Calculated properties

With r2SCAN with HSE06's shift, we obtain for Si–Y–O–N glass (26.7 at.% Si, 8.9 at.% Y, 59.9 at.% O and 4.5 at.% N) (remark: a learned potential made the glass) a calculated Tauc gap of 5.70 eV and a refractive index at 633 nm of 1.670.

Calculations on Si–Ba–Na–O glass (25.1 at.% Si, 8.9 at.% Ba, 4.6 at.% Na and 61.4 at.% O) with r2SCAN with HSE06's shift (remark: a learned potential made the glass) yield a calculated Tauc gap of 6.02 eV and a refractive index at 633 nm of 1.566.